Computed values

At the DFT-r2SCAN level, CeIr3Si2 (space group No. 74) shows a Bader volume averaged over Ce sites of 18.8 Å3, a Bader volume averaged over Ir sites of 20.1 Å3 and a Bader volume averaged over Si sites of 9.5 Å3.

According to DFT-r2SCAN, TbIr4B4 (space group No. 86) has a Bader volume averaged over Tb sites of 16.0 Å3, a Bader volume averaged over Ir sites of 17.5 Å3 and a Bader volume averaged over B sites of 7.1 Å3.

At the r²SCAN+rVV10 level, KEuAg2Te4 (space group No. 99) shows a Bader volume averaged over K sites of 20.9 Å3, a Bader volume averaged over Ag sites of 21.0 Å3, a Bader volume averaged over Eu sites of 20.6 Å3 and a Bader volume averaged over Te sites of 36.7 Å3.

According to DFT-r2SCAN, YNi3P2 (space group C2/m) has a Bader volume averaged over Y sites of 13.6 Å3, a Bader volume averaged over Ni sites of 11.4 Å3 and a Bader volume averaged over P sites of 16.0 Å3.